Simulation summary

According to PBEsol interface line-up with HSE06 oxide band edges, TiN/HfO2 (2.5 nm)/SiO2 (0.5 nm) with 2 N in the oxygen plane and 2 Sc in the contact plane has an effective work function of the gate electrode (Φm,eff) of 3.87 eV.
According to r2SCAN+rVV10, averaged at 300 K, trigonal F6Rb2Ti (P-3m1, no. 164) has a mean hole effective mass mh* of 16.12 m0.